DFT results

amorphous In-Ga-Zn oxide (In:Ga:Zn = 1:3:2), O atom (bonded to 1 In, 1 Ga and 1 Zn; 3.66 Å from the defect) at interstitial H (charge +1; as a hydroxyl; nearest metals Ga at 2.4 Å, Zn at 2.5 Å, Ga at 2.9 Å, In at 3.0 Å and In at 3.0 Å) by LAK on r2SCAN geometries (remark: such values missed their lab check; a learned potential made the glass) => nuclear quadrupole coupling constant C_Q of ¹⁷O 4.71 MHz
a-InGaZnO (In:Ga:Zn = 2:1:1), O atom (bonded to 1 In, 2 Ga and 1 Zn at 1.84 to 2.44 Å), sample 2, generated by quenching, no defect introduced by r2SCAN with semicore states (remark: such values missed their lab check; a learned potential made the glass) => nuclear quadrupole coupling constant C_Q of ¹⁷O -3.44 MHz
amorphous In-Ga-Zn oxide (In:Ga:Zn = 3:1:2), O atom (bonded to 1 In, 1 Ga and 2 Zn at 1.88 to 2.32 Å), defect-free, quenched sample 4 by LAK on r2SCAN geometries (remark: such values missed their lab check; a learned potential made the glass) => nuclear quadrupole coupling constant C_Q of ¹⁷O -2.45 MHz
a-InGaZnO (In:Ga:Zn = 3:1:1), O atom (bonded to 4 In at 2.14 to 2.27 Å), sample 2, generated by quenching, no defect introduced by HSE06 on r2SCAN geometries (remark: such values missed their lab check; a learned potential made the glass) => nuclear quadrupole coupling constant C_Q of ¹⁷O 3.06 MHz
amorphous In2O3, O atom (bonded to 3 In at 2.07 to 2.14 Å), defect-free, quenched sample 3 by r2SCAN with semicore states (remark: such values missed their lab check; a learned potential made the glass) => nuclear quadrupole coupling constant C_Q of ¹⁷O 1.31 MHz
amorphous InGaZnO4 with a low mass density of 5.24 g cm⁻³, O atom (bonded to 1 In, 1 Ga and 1 Zn; 3.29 Å from the defect) at an O vacancy holding one H (charge -1; as H on metal; the missing O was bonded to 1 Ga and 2 Zn; nearest metals Zn at 1.6 Å, Ga at 1.7 Å, Zn at 2.1 Å, Zn at 2.8 Å and Zn at 3.7 Å) by LAK on r2SCAN geometries (remark: such values missed their lab check; a learned potential made the glass; it may ionize in a larger cell; metals trap two of the electrons, and in HSE06 such forms are almost never as stable as charge +1) => nuclear quadrupole coupling constant C_Q of ¹⁷O 4.07 MHz
a-InGaZnO (In:Ga:Zn = 2:2:1), O atom (bonded to 2 In and 1 Ga at 1.86 to 2.15 Å), sample 1, generated by quenching, no defect introduced by HSE06 on r2SCAN geometries (remark: such values missed their lab check; a learned potential made the glass) => nuclear quadrupole coupling constant C_Q of ¹⁷O 2.95 MHz
a-InGaZnO (In:Ga:Zn = 4:2:3), O atom (bonded to 2 In and 1 Ga; 3.29 Å from the defect) at an O vacancy (charge 0; the missing O was bonded to 3 In; nearest metals In at 1.5 Å, In at 2.1 Å, In at 2.5 Å, Zn at 2.8 Å and Zn at 3.3 Å) by HSE06 on r2SCAN geometries (remark: such values missed their lab check; a learned potential made the glass) => nuclear quadrupole coupling constant C_Q of ¹⁷O 4.42 MHz
a-InGaZnO (In:Ga:Zn = 2:3:1), O atom (bonded to 2 In, 1 Ga and 1 Zn; 3.42 Å from the defect) at an O vacancy (charge +2; the missing O was bonded to 1 In and 2 Ga; nearest metals Ga at 2.2 Å, In at 2.3 Å, Ga at 2.4 Å, Ga at 3.4 Å and Zn at 3.5 Å) by LAK on r2SCAN geometries (remark: such values missed their lab check; a learned potential made the glass) => nuclear quadrupole coupling constant C_Q of ¹⁷O -2.85 MHz
a-InGaZnO (In:Ga:Zn = 2:1:2), O atom (bonded to 1 Ga and 3 Zn; 2.79 Å from the defect) at interstitial H (charge -1; as H on metal; nearest metals Ga at 1.6 Å, Ga at 2.1 Å, Zn at 2.9 Å, Ga at 3.2 Å and Ga at 3.2 Å) by DFT (r2SCAN) (remark: such values missed their lab check; a learned potential made the glass; usually not the lowest form at this charge) => nuclear quadrupole coupling constant C_Q of ¹⁷O 2.13 MHz, electric field gradient asymmetry parameter 0.86
amorphous GaZnO_x (Ga/Zn = 1/5), O atom (bonded to 1 Ga and 3 Zn at 1.82 to 2.08 Å), sample 2, generated by quenching, no defect introduced by HSE06 on r2SCAN geometries (remark: such values missed their lab check; a learned potential made the glass) => nuclear quadrupole coupling constant C_Q of ¹⁷O -2.82 MHz
amorphous Ga2O3, O atom (bonded to 3 Ga; 2.96 Å from the defect) (the higher in coupling of 2 such) at an O vacancy (charge 0; the missing O was bonded to 3 Ga; nearest metals Ga at 1.2 Å, Ga at 1.9 Å, Ga at 2.5 Å, Ga at 3.3 Å and Ga at 3.4 Å) by LAK on r2SCAN geometries (remark: such values missed their lab check; a learned potential made the glass; includes a lasting rearrangement of the glass) => nuclear quadrupole coupling constant C_Q of ¹⁷O 5.05 MHz
amorphous GaZnO_x (Ga/Zn = 2/1), O atom (bonded to 2 Ga and 1 Zn; 3.09 Å from the defect) at an O vacancy holding one H (charge +1; as H on metal; the missing O was bonded to 2 Ga and 2 Zn; nearest metals Ga at 1.8 Å, Zn at 2.1 Å, Ga at 2.4 Å, Zn at 2.6 Å and Ga at 3.4 Å) by DFT (r2SCAN) (remark: such values missed their lab check; a learned potential made the glass) => nuclear quadrupole coupling constant C_Q of ¹⁷O 5.35 MHz, electric field gradient asymmetry parameter 0.13
a-InGaZnO (In:Ga:Zn = 1:1:2), O atom (bonded to 1 Ga and 2 Zn; 3.88 Å from the defect) at an O vacancy holding one H (charge +1; as H on metal; the missing O was bonded to 2 In and 2 Zn; nearest metals Zn at 1.9 Å, In at 2.1 Å, In at 2.5 Å, Zn at 3.0 Å and Ga at 3.4 Å) by HSE06 on r2SCAN geometries (remark: such values missed their lab check; a learned potential made the glass) => nuclear quadrupole coupling constant C_Q of ¹⁷O 4.86 MHz
a-InGaZnO (In:Ga:Zn = 5:1:3), O atom (bonded to 2 In and 1 Ga; 3.48 Å from the defect) at interstitial H (charge +1; as a hydroxyl; nearest metals Zn at 2.4 Å, In at 2.6 Å, Ga at 2.6 Å, In at 2.8 Å and In at 3.1 Å) by HSE06 on r2SCAN geometries (remark: such values missed their lab check; a learned potential made the glass) => nuclear quadrupole coupling constant C_Q of ¹⁷O 4.73 MHz
a-InGaZnO (In:Ga:Zn = 1:3:6), O atom (bonded to 4 Zn; 2.92 Å from the defect) at interstitial H (charge -1; as H on metal; nearest metals Zn at 1.6 Å, Zn at 1.7 Å, Ga at 2.3 Å, Zn at 2.9 Å and Zn at 3.0 Å) by LAK on r2SCAN geometries (remark: such values missed their lab check; a learned potential made the glass; usually not the lowest form at this charge) => nuclear quadrupole coupling constant C_Q of ¹⁷O -1.34 MHz